DFT results

HSE06-D3(BJ)//r2SCAN+rVV10 with a ωB97M-V cluster correction predicts that the etch step (*O)Si(OH)3 + H3PO4(g) → *OH + Si(OH)3(OPO(OH)2)(g) (H3PO4 breaking the last Si-O back bond; once the site has reacted with 2 H2O) on amorphous SiO2 surface with a coverage of 4.1 OH/nm² (Si site with initial Si-O bond lengths of 1.61, 1.61, 1.63 and 1.65 Å, cleavage of the 1.63 Å bond, 1.45 nm² surface cell) (remark: r2SCAN+rVV10 missed its lab check on barriers; a higher saddle may lie on the way; one patch of a glass that a learned potential made; one site of one small amorphous model; the surface is metastable, as it has a lower form) has a reaction barrier measured from the adsorbed initial state of 1.95 eV, a ΔE‡ measured from the separated reactants of 0.37 eV, an Ea,rev (from adsorbed products) of 1.15 eV and a maximum energy increase from any state to any later state along the reaction path, counting desorption of 2.02 eV. HSE06-D3(BJ)//r2SCAN+rVV10 with a ωB97M-V cluster correction predicts that the etch step (*Si)SiH(OH)2 + HF(g) → *SiH + SiHF(OH)2(g) (HF breaking the last Si-Si back bond) on Si(111) surface with each topmost Si atom bonded to one H atom (periodic slab with a lateral area of 1.15 nm²) (remark: r2SCAN+rVV10 missed its lab check on barriers) has a reaction barrier measured from the adsorbed initial state of 1.69 eV, a ΔE‡ measured from the separated reactants of 1.27 eV and an Ea,rev (from adsorbed products) of 2.89 eV. r2SCAN+rVV10 gives the reaction SiH2Cl2(g) → SiH2Cl* + Cl* (dissociative adsorption) at two neighbouring rebonded atoms at a step's foot (bare Ge and bare Ge) on otherwise H-covered Si(001)-(2×1) with SB steps (rebonded) (4.73 nm² slab cell) (remark: this method missed its lab check on barriers) an activation energy with respect to the adsorbed reactant of 0.16 eV, an apparent barrier referenced to separated reactants of -0.26 eV and a reverse barrier of 1.61 eV. rev-vdW-DF2//r2SCAN+rVV10 predicts that the reaction C5H7O2* + H* → Hacac at a full inhibitor layer of acetylacetone (enol) (bound by Hacac + NH2* → C5H7O2* + NH3; 3.4 per nm²) on a-Si3N4 surface bearing 4.3 NH2 groups and 4.3 NH groups per nm² (lateral cell area: 1.16 nm²) (remark: r2SCAN+rVV10 missed its lab check on layers' densities and losses; a higher saddle may lie on the way; from a constrained structure, not a true saddle; its edge-sharing tetrahedra may be unusually reactive; one patch of a glass that a learned potential made; the slab has a lower form) has an activation energy barrier of 3.66 eV. rev-vdW-DF2//r2SCAN+rVV10 gives the reaction O-H* + O-Zr(NMe2)3* → (O)2Zr(NMe2)2* + HNMe2 (later ligand exchange; following O-H* + Zr(NMe2)4 → O-Zr(NMe2)3* + HNMe2; the grafted Zr is bonded to one O and two OH of the surface) on hydroxylated (0001) surface of α-Al2O3 with a bridging OH density of 15.3 nm⁻² (1.37 nm² slab cell) (remark: r2SCAN+rVV10 missed its lab check on barriers) a reaction barrier of 0.11 eV, an Ea,rev (from adsorbed products) of 0.28 eV and an energetic span δE, max(Ej − Ei) with state j after state i, desorption included of 0.80 eV. rev-vdW-DF2//r2SCAN+rVV10 gives the reaction [C5H7O2]* + Ru(EtCp)2 → EtCp* + [C5H7O2]Ru(EtCp)* (Ru(EtCp)2 = bis(ethylcyclopentadienyl)ruthenium) at a full inhibitor layer of acetylacetone (enol) (bound by Hacac + OH* → C5H7O2* + H2O; 3.3 per nm²) on OH-terminated amorphous HfO2 (6.7 OH nm⁻²) (lateral cell area: 1.19 nm²) (remark: not checked against measurements; crowded by its periodic images; from a constrained structure, not a true saddle; one patch of a glass that a learned potential made) an energy barrier with respect to the adsorbed state of 4.55 eV. r2SCAN+rVV10 gives the reaction NH2* + H* → NH3(g) (recombinative desorption) at two neighbouring top atoms (Al-NH2 and Ga-H) on otherwise H-covered GaN(0001) (H on three top atoms in four, 1.05 nm² cell) (remark: this method missed its lab check on barriers) a reaction barrier of 1.39 eV, an Ea,rev (from adsorbed products) of 0.42 eV and an energetic span δE, max(Ej − Ei) with state j after state i, desorption included of 3.17 eV. rev-vdW-DF2//r2SCAN+rVV10 predicts that the reaction [C6H5N]H* + Hf(NMe2)4 → [C6H5N]Hf(NMe2)3* + HNMe2 (Hf(NMe2)4 = tetrakis(dimethylamido)hafnium) at a full inhibitor layer of aniline (bound by aniline → C6H6N* + H*; 4.5 per nm²), less one molecule per cell, on bare C54-phase TiSi2(001) (lateral cell area: 1.57 nm²) (remark: not checked against measurements; the slab has a lower form) has an energy barrier with respect to the adsorbed state of 1.64 eV.